Simulation summary

At the DFT-r2SCAN level, CrWSi4 in F222 shows a volume of 13 Å³ per atom.

At the DFT-r2SCAN level, W2MoGeC4 in P3m1 shows a volume of 13 Å³ per atom.

According to DFT-PBEsol, AgY2 in P4/mmm has a volume of 26 Å³ per atom.

At the r2SCAN+SOC level, TaW3 in Immm (-2% biaxial strain in the (001) plane) shows a volume of 16 Å³ per atom.